CsHfTe2 (R-3m)
functional: r²SCAN+rVV10
shear modulus: 23 GPa
Young's modulus: 58 GPa

Ba24Ir(BO3)8P7 (P3m1)
functional: DFT-r2SCAN
density: 4.91 g/cm³
energy above competing phases: 32 meV/atom
cohesive energy: 5.52 eV/atom

CoTeSe (Pca2_1), (010) face
functional: PET-MAD
adsorption energy of whole H2O by a learned potential, which relaxed the structures: -0.22 eV

HoCoSn (Pnma), (101) surface
functional: DFT-r2SCAN
work function: 3.4 eV

Sr2Au3 (R-3m)
functional: r²SCAN+rVV10
shear modulus: 13 GPa
Young's modulus: 36 GPa

brannerite-type MgV2O6 (C2/m)
functional: r²SCAN+rVV10
net moment: 0.0 μB/atom

HfSc3C3 (Pm-3m)
functional: r²SCAN+rVV10
bulk modulus: 164 GPa

SnCsF3 (R3m)
functional: DD-RSH-CAM with spin-orbit coupling
calculated band gap: 6.0 eV

Sr2DySbO6 (P21/c)
functional: DFT-HSE06
remark: 4f levels left out
calculated band gap: 5.7 eV

Ga2MgSe4 (P-3m1)
functional: r²SCAN+rVV10
energy of formation: -0.9 eV/atom

SnPbAu6 (P4/nmm)
functional: DFT-PBEsol
calculated band gap: 0.0 eV

double perovskite TaAlCa2O6, (001) face, against: SiC
functional: band alignment (HSE06, as a correction to r²SCAN)
remark: from the mean of two faces 1.8 eV apart; about 1.9 eV more on a face of like energy
limiting barrier from cubic SiC by HSE06 at the most stable face: -0.10 eV

Zn9Ir15Co8 (P3m1)
functional: DFT-r2SCAN
largest atomic moment: 2.17 μB
magnetisation: 0.57 T
size of the spin polarisation at Fermi level: 31 %
lead of parallel spins over the best other order: 5 meV per magnetic atom

AlZnCdAsSe2 (P2)
functional: G0W0 from r²SCAN (with r²SCAN's spin-orbit coupling added)
calculated least direct gap by G0W0 with spin-orbit coupling: 2.02 eV
calculated excess of the least direct gap over the band gap by G0W0 with spin-orbit coupling: 0.00 eV

Co5MnNb2B2 (P4/mbm)
functional: DFT-r2SCAN
energy of formation: -0.4 eV/atom

Nb3Se7 (P6_3/m)
functional: vdW-DF-cx
energy of formation: -0.7 eV/atom

Hf5Hg4N4 (P-6m2)
functional: DFT-r2SCAN
density: 13.81 g/cm³
energy above competing phases: 45 meV/atom
cohesive energy: 5.23 eV/atom
states at Fermi level: 0.29 per eV per atom

dimorphite (As4S3)
functional: r²SCAN+rVV10
density: 3.55 g/cm³
energy above competing phases: 16 meV/atom
cohesive energy: 3.19 eV/atom
measured: density 3.57 g/cm³ (α-dimorphite, X-ray density, X-ray diffraction)

PdSr2O3 (Immm)
functional: r²SCAN+rVV10
density: 6.13 g/cm³
energy above competing phases: -39 meV/atom
cohesive energy: 5.15 eV/atom
measured: density 6.06 g/cm³ (X-ray density, X-ray powder diffraction)

Zn2CuNi (Pmmn)
functional: DFT-r2SCAN
shear modulus: 48 GPa
Young's modulus: 129 GPa

Sn2V2Ti7C8 (R-3m)
functional: DFT-r2SCAN
elongation of the equilibrium shape: 1
flatness of the equilibrium shape: 5.32
share of the equilibrium shape on its main form of face: 73 %
mean surface energy of the equilibrium shape: 0.69 J/m²
formation energy of a 5 nm particle: -0.668 eV per atom
sphericity of the equilibrium shape: 0.58

La2BC (C2/m)
functional: DFT-r2SCAN
volume: 24 Å³/atom

ZnH2 (I-42d)
functional: r²SCAN, harmonic
lowest optical phonon at Γ (negative if imaginary) by r2SCAN: 140 cm⁻¹
highest phonon at Γ without the LO shift by r2SCAN: 1707 cm⁻¹
lowest phonon among the waves that double the cell (negative if imaginary) by r2SCAN: 43 cm⁻¹
most imaginary phonon (negative, or 0 if there is none) by r2SCAN: 0 cm⁻¹
top of the phonon spectrum by r2SCAN: 1718 cm⁻¹
mean phonon frequency by r2SCAN: 756 cm⁻¹

Mg14Cd6Zn14TeSe35 (Cm)
functional: HSEsol
net moment: 0.0 μB/atom